Computed values

compound, symmetry, case, functional, work function [eV]
Fe₇Pt₆, R3̄m, (112̄6) surface plane, DFT-r2SCAN, 4.61
Sc₅GaTe₄, I4/m, (110) surface plane, r2SCAN+rVV10, 3.37
YCu₂P₂, P3̄m1, (101̄3) surface plane, DFT-r2SCAN, 4.85
SrPtIn₄, Cmcm, (021) surface plane, r2SCAN+rVV10, 3.34